{"formula": "isolated system of one neutral vanadium atom and one neutral bismuth atom", "case": "zero of energy at infinitely separated atoms, lowest electronic state obtained", "xc": "scalar-relativistic r2SCAN", "remark": "not checked against measurements; r2SCAN's free V atom has a configuration that isn't the lowest in CCSD(T); lacks spin-orbit coupling, which matters here", "pair potential V(r) at r = 1 Å [eV]": 199.0, "pair potential V(r) at r = 1.1 Å [eV]": 133.8, "pair potential V(r) at r = 1.2 Å [eV]": 90.10, "pair potential V(r) at r = 1.3 Å [eV]": 59.70, "pair potential V(r) at r = 1.4 Å [eV]": 39.69, "pair potential V(r) at r = 1.5 Å [eV]": 25.94}
{"formula": "bond scission of adsorbed RuH(PF3)4 that gives Ru(PF3)4* and H* on ruthenium (0001)", "xc": "harmonic transition-state theory on rev-vdW-DF2", "remark": "this method missed its lab check on barriers; a bond is so stretched that an adsorbate may be little more than its pieces; the barrier may be too low, as DFT didn't follow the whole path", "log10(k_f/s⁻¹) at 200 °C": 7.7, "log10(k_f/s⁻¹) at 300 °C": 8.6, "log10(k_f/s⁻¹) at 400 °C": 9.2}
{"formula": "dissociative electron attachment to gas-phase SbF2Br yielding SbF2⁻ + Br", "xc": "B2GP-PLYP-D3(BJ)//ωB97X-D3(BJ)", "remark": "not checked against measurements", "thermodynamic threshold (T = 0 K) [eV]": 1.67}
{"formula": "amorphous Si2N2O with 1.7 NH2, 3.4 OH and 3.4 NH per nm²", "case": "reaction O-H* + Ru(tmm)(CO)3 → O-Ru(CO)3(tmm·H)* (Ru(tmm)(CO)3 = tricarbonyl(trimethylenemethane)ruthenium), 1.18 nm² cell", "xc": "r2SCAN+rVV10", "remark": "not checked against measurements; its edge-sharing tetrahedra may be unusually reactive; one patch of a glass that a learned potential made; the slab has a lower form", "adsorbed-product state energy with respect to the isolated reactants [eV]": -0.57}
{"formula": "an isolated pair of neutral Mo and Au atoms", "case": "lowest electronic state found, spin-unrestricted", "xc": "scalar-relativistic Hartree-Fock", "remark": "unlike r2SCAN's", "N↑ − N↓ at 0.4 Å separation": 5, "N↑ − N↓ at 0.6 Å separation": 5, "N↑ − N↓ at 1.1 Å separation": 5, "N↑ − N↓ at 1.2 Å separation": 5}
{"formula": "cleavage of hydrogen from surface-bound SiHI3, with SiI3 and H both staying adsorbed, on NbSi2(10-12) terminated by silicon", "xc": "harmonic transition-state theory on RPBE//rev-vdW-DF2", "remark": "the path may rise further; only an estimate, as no saddle converged", "base-10 logarithm of the per-site reverse rate constant in s⁻¹ at 300 °C and unit coverages": 4.8, "log10 of the fraction of gas-phase collisions with the surface that lead to reaction at 300 °C": -6.7}
{"formula": "4H-SiC(0001) with 1 ML of OH (one atop each surface Si)", "case": "reaction O-H* + MoF6 → O-MoF5* + HF, cell footprint 0.98 nm², gas pressure set to 10 Pa", "xc": "transition-state theory on r2SCAN+rVV10", "remark": "this method missed its lab check on sticking probabilities; a higher saddle may lie on the way; on the hexagonally stacked one of this polytype's two terraces", "log10 of the reverse rate constant in s⁻¹ at 250 °C": 8.8, "log10 of the probability of reaction per gas-surface collision at 250 °C": -4.2}
{"formula": "an isolated pair of neutral Be and Cu atoms", "case": "lowest electronic state found, positive if the Cu end is positive", "xc": "scalar-relativistic r2SCAN", "net electric dipole at a pair distance of 0.8 Å [D]": -0.99, "net electric dipole at a pair distance of 0.9 Å [D]": 0.19, "net electric dipole at a pair distance of 1 Å [D]": 0.34, "net electric dipole at a pair distance of 1.1 Å [D]": 0.46, "net electric dipole at a pair distance of 1.2 Å [D]": 0.57, "net electric dipole at a pair distance of 1.3 Å [D]": 0.66}
{"formula": "baddeleyite-type hafnium oxide", "case": "Ir_i defect, q = +3", "xc": "r2SCAN meta-GGA", "average net Bader charge of 4 oxygen atoms at a distance of 2.0 Å from the defect centre [e]": -1.19, "average net Bader charge of 2 oxygen atoms at a distance of 2.2 Å from the defect centre [e]": -1.24, "average net Bader charge of 2 hafnium atoms at a distance of 2.6 Å from the defect centre [e]": 2.57, "average net Bader charge of 2 hafnium atoms at a distance of 3.0 Å from the defect centre [e]": 2.65, "average net Bader charge of 2 oxygen atoms at a distance of 3.1 Å from the defect centre [e]": -1.35, "average net Bader charge of 2 hafnium atoms at a distance of 3.3 Å from the defect centre [e]": 2.65}
{"formula": "Ruddlesden-Popper Sr2TiO4 with Ti-site Sn substitution (x = 2/4 per formula unit)", "case": "lowest arrangement found, stress-free, space group Cmmm, the ideal Ruddlesden-Popper cell's axes a ≤ b", "xc": "PBEsol on r2SCAN+rVV10 geometries", "remark": "not checked against measurements; its symmetry isn't settled", "mean Born dynamical charge of titanium in the a direction [e]": 5.87, "mean Born charge of titanium in the b direction [e]": 5.87, "mean Z*_cc(Ti) [e]": 5.39, "mean Born dynamical charge of oxygen in the a direction [e]": -2.54, "mean Born charge of oxygen in the b direction [e]": -2.54, "mean Z*_cc(O) [e]": -2.50}
{"formula": "Heusler Rh2CuSn", "xc": "r2SCAN meta-GGA", "remark": "not checked against measurements", "fraction of the total Fermi surface area in closed hole pockets [%]": 100}
{"formula": "loss of one H atom from adsorbed CH3CH2OH to the Rh(111) surface, leaving CH2CH2OH* and H*, at a CO precoverage of 9.9 per nm²", "case": "in-plane cell area 1.01 nm²", "xc": "r2SCAN+rVV10//rev-vdW-DF2", "remark": "the same calculation in rev-vdW-DF2 missed its lab check on clean surfaces' barriers; any barrier to entering the layer is left out; the slab's lower magnetic state isn't used", "apparent activation energy relative to the gas-phase reactant [eV]": -0.16}
{"formula": "gaseous AlH2Et", "xc": "PBE0-D3(BJ)", "Al-H internuclear separation (center-ligand) [Å]": 1.591, "Al-C internuclear separation (center-ligand) [Å]": 1.957, "intrinsic atomic orbital charge on the central Al [e]": 0.84, "atoms-in-molecules (AIM) charge of the central Al atom [e]": 2.24}
{"formula": "perovskite-type SrSnO3", "case": "(111)-oriented single-domain P21/c film, misfit strain u_m = -2%, pseudocubic axes ordered a ≤ b ≤ c, 0 K, fixed-strain boundary conditions", "xc": "DFT (PBEsol)", "remark": "not checked against measurements", "through-thickness large-signal dielectric constant κ for a ±1 MV/cm field swing": 16.7, "out-of-plane induced polarization at 1 MV/cm [μC cm⁻²]": 1.39, "capacitive energy density at 1 MV/cm (E ⊥ film plane) [J/cm³]": 0.69}
{"formula": "gaseous GeMe(CF3)", "case": "name: methyl(trifluoromethyl)germanium", "xc": "PBE0-D3(BJ)//ωB97X-D3(BJ)", "remark": "not checked against measurements", "vertical IP [eV]": 9.25, "ionization energy (adiabatic) [eV]": 8.69, "electron affinity (vertical) [eV]": 1.28, "electron affinity E(optimized neutral) − E(optimized anion) [eV]": 1.42, "anion vertical detachment energy [eV]": 1.52}
{"formula": "amorphous SiO2 with 4.1 OH per nm²", "case": "band of the O-H stretch of hydrogen-bonded OH bonded to Si (one mode per cell) at the reacting site after the step O-H* + SiPh(OMe)3 → O-SiPh(OMe)2* + MeOH, 1.5 nm² cell", "xc": "DFT (PBEsol)", "remark": "not checked against measurements; one small patch, and a learned potential made the glass; the product may have lower forms; rough, from few k-points", "IR band intensity per simulation cell (sum over both field directions parallel to the surface) [km/mol]": 1200}